{"formula": "trigonal K3 O8 P2 Y1", "sg": "#164", "xc": "DFT (r2SCAN)", "mean Bader charge (K) [e]": 0.87, "mean Bader charge (Y) [e]": 2.32, "mean Bader charge (P) [e]": 3.86, "mean Bader charge (O) [e]": -1.58}
{"formula": "cubic Cl1 Cu6 Ir1 O8", "sg": "#225", "xc": "r²SCAN+U", "mean Bader charge (Cu) [e]": 1.18, "mean Bader charge (Ir) [e]": 1.93, "mean Bader charge (O) [e]": -1.03, "mean Bader charge (Cl) [e]": -0.77}
{"formula": "orthorhombic Mn1 S3 Tl1 Zr1", "sg": "#63", "xc": "DFT (r2SCAN)", "mean Bader charge (Tl) [e]": 0.67, "mean Bader charge (Mn) [e]": 1.01, "mean Bader charge (Zr) [e]": 1.99, "mean Bader charge (S) [e]": -1.22}
{"formula": "hexagonal Ca1 Mg2 Zn6", "sg": "#191", "xc": "DFT (r2SCAN)", "mean Bader charge (Ca) [e]": 1.30, "mean Bader charge (Mg) [e]": 1.55, "mean Bader charge (Zn) [e]": -0.74}
{"formula": "Ag(C8H6ON4S)(PF6)", "sg": "Cm", "xc": "r²SCAN+rVV10", "mean Bader charge (Ag) [e]": 0.71, "mean Bader charge (C) [e]": 0.56, "mean Bader charge (P) [e]": 3.99, "mean Bader charge (O) [e]": -1.31, "mean Bader charge (N) [e]": -1.27, "mean Bader charge (H) [e]": 0.14}
{"formula": "orthorhombic F2 Ni2 O3 Se1", "sg": "#62", "xc": "r²SCAN+U", "mean Bader charge (Ni) [e]": 1.45, "mean Bader charge (Se) [e]": 2.12, "mean Bader charge (O) [e]": -1.16, "mean Bader charge (F) [e]": -0.77}
{"formula": "rhombohedral Ge2 V3 W3", "sg": "#155", "xc": "DFT (r2SCAN)", "mean Bader charge (V) [e]": 0.84, "mean Bader charge (W) [e]": -0.27, "mean Bader charge (Ge) [e]": -0.85}
{"formula": "Cu7P12S9Br7", "sg": "P63mc", "xc": "DFT (r2SCAN)", "mean Bader charge (Cu) [e]": 0.50, "mean Bader charge (P) [e]": 0.49, "mean Bader charge (S) [e]": -0.61, "mean Bader charge (Br) [e]": -0.56}
{"formula": "cubic As1 Ca1 Rh1", "sg": "#198", "xc": "DFT (r2SCAN)", "mean Bader charge (Ca) [e]": 1.43, "mean Bader charge (Rh) [e]": -0.81, "mean Bader charge (As) [e]": -0.62}
{"formula": "monoclinic Ca3 In1 N3", "sg": "#14", "xc": "DFT (r2SCAN)", "mean Bader charge (Ca) [e]": 1.43, "mean Bader charge (In) [e]": 1.20, "mean Bader charge (N) [e]": -1.83}
{"formula": "Ca2AuSn", "sg": "P4/mmm", "xc": "DFT (r2SCAN)", "mean Bader charge (Ca) [e]": 1.36, "mean Bader charge (Au) [e]": -1.44, "mean Bader charge (Sn) [e]": -1.27}
{"formula": "orthorhombic Ag1 B3 Ir4", "sg": "#47", "xc": "DFT (r2SCAN)", "mean Bader charge (Ir) [e]": -0.26, "mean Bader charge (Ag) [e]": 0.18, "mean Bader charge (B) [e]": 0.29}
{"formula": "rhombohedral Ge2 Li3 Pt2", "sg": "#166", "xc": "DFT (r2SCAN)", "mean Bader charge (Li) [e]": 0.86, "mean Bader charge (Pt) [e]": -1.39, "mean Bader charge (Ge) [e]": 0.10}
{"formula": "WP4O12", "sg": "C2/c", "xc": "r²SCAN+U", "mean Bader charge (W) [e]": 2.68, "mean Bader charge (P) [e]": 3.87, "mean Bader charge (O) [e]": -1.51}
{"formula": "trigonal Ag1 Au2 Sc1 Zn2", "sg": "#164", "xc": "DFT (r2SCAN)", "mean Bader charge (Sc) [e]": 1.68, "mean Bader charge (Ag) [e]": -0.14, "mean Bader charge (Au) [e]": -1.10, "mean Bader charge (Zn) [e]": 0.33}
{"formula": "BaPdPtO6", "sg": "P312", "xc": "DFT (r2SCAN)", "mean Bader charge (Ba) [e]": 1.71, "mean Bader charge (Pd) [e]": 1.58, "mean Bader charge (Pt) [e]": 1.92, "mean Bader charge (O) [e]": -0.87}